Calculated properties

compound  symmetry  case  measured  theory  remark  result
(111)-oriented L12 Fe$_3$Ga surface  -  4.2 Å film  -  GGA-PBE  doubtful: it includes the strain energy of another functional's geometry  surface energy 2.02 J/m²
AlP  I-4m2  under -0.8% of biaxial strain in the (001) plane  -  GGA-PBE  -  lattice constant a 3.866 Å; lattice constant c 5.556 Å
(11$\bar{2}$0)-oriented Ge$_2$Si$_3$C$_3$Sn$_2$ surface  R3m  7.3 Å film  -  GGA-PBE  -  mean distance to the nearest neighbour 2.046 Å; distance between the film's outermost nuclei 7.076 Å; shortest distance between two atoms 1.800 Å
ZnGeBr6  R3  -  -  HSE06@PBE  -  calculated smallest direct gap 2.432 eV
CrMoO6  Pm  -  -  r2SCAN+rVV10  -  mean electron effective mass 5.16 electron masses
Fe$_3$PtNi$_2$  C2/m  -  -  MACE-MPA-0 (machine-learned potential)  -  lowest optical phonon at the zone centre (negative if imaginary) 118.0 cm⁻¹
(10$\bar{1}$1)-oriented rhombohedral Bi surface  -  7.5 Å film  Bi (phase not stated): mean surface energy = 0.501 J/m² (509 to 518 K)  GGA-PBE  -  surface energy 0.24 J/m²
FeNiP  P$\bar{6}$2m  neutral Ni$_{Fe}$ defect, 27-atom cell, from the pure elements  -  GGA-PBEsol  -  formation energy -0.11 eV
(11$\bar{2}$0)-oriented YAgF$_4$ surface  R$\bar{3}$m  4.0 Å film  -  GGA-PBE  -  surface energy 0.23 J/m²
ordered GeTe$_{0.5}$Se$_{0.5}$  -  nanosheet  -  r²SCAN  -  ionization potential 4.41 eV
TaWS$_2$Se$_2$  P3m1  -  -  PBE+D3(BJ)  -  density of states within about 0.4 eV of the Fermi level 0.353 states/eV per atom
BaSr$_3$Zr$_4$O$_{12}$  Pm  -  -  GGA-PBE  -  volume 14.4 Å³ per atom
(100)-oriented In$_5$N$_4$As surface  Imm2  5.5 Å film  -  GGA-PBE  -  surface energy 0.91 J/m²
W2GeSi3  Amm2  (010) surface, 6.9 Å film  -  GGA-PBEsol  -  surface energy 2.35 J/m²
trirutile MgSb$_2$O$_6$  -  neutral Va$_{Mg}$ defect, 36-atom cell, from the pure elements  -  GGA-PBEsol  -  formation energy 9.94 eV
SiO$_2$  C2  Al$_{Si}$ defect (site 3 of 3), 1 in 8  -  PBE+D3  -  net spin moment of the cell 1 μB; largest spin moment on one atom 0.160 μB